First-principles data

Q: What does LAK on r2SCAN geometries give for a Zn atom (bonded to 4 O at 1.92 to 2.21 Å) in amorphous multicomponent oxide with In, Ga and Zn cations in a mole ratio of 1:2:1 (defect-free quenched configuration #8) (remark: such values missed their lab check; a learned potential made the glass)?
A: The quadrupole coupling C_Q of ⁶⁷Zn is 33.2 MHz.

Q: What does rev-vdW-DF2 give for the band of the wag of NH2 bonded to Hf and Si (the 3rd highest in wavenumber of 3 such; one mode per cell) at the reacting site before the step N-HfCl3* + N2H4 → N-HfCl2(NHNH2)* + HCl (earlier: HfCl4 binds at N-H and loses Cl as HCl) on β-Si₃N₄(0001) surface terminated with 6.0 NH₂ and 6.0 NH per nm² (simulation cell of 1.5 nm²) (remark: not checked against measurements; less sure, as it couples to atoms that were held)?
A: The infrared intensity (per cell, field normal to the surface) is 12 km/mol.